First-principles data

DFT-PBE predicts that ordered PbS0.75Se0.25 (R-3m) has an atomic volume of 27.8 Å3/atom.